Computed values

According to a mean-field microkinetic model on optB88-vdW//rev-vdW-DF2 (worse than guessing on published processes), the Ru(acac)2(CO)<sub>2</sub>/purge/H<sub>2</sub>O/purge cycle for thermal ALD of Ru on Ru(10-15) (doses: 10 Pa for 2 s then 100 Pa for 10 s, with 5 s purges, acac: acetylacetonate) (remark: this model missed its lab check; every site acts as a step edge in the model; the precursor already loosens a ligand as it lands; the model has no sink for the precursor's carbon, so any that stays limits growth; no growth of Ru; that may be false, as this functional puts deposition too far uphill) has a net Ru growth per cycle (200 °C) of 0.0093 atoms/nm².